Calculated properties

According to BEEF-vdW, RbMgSbI6 [P312] (at 8 GPa) has a calculated smallest direct gap of 2.232 eV.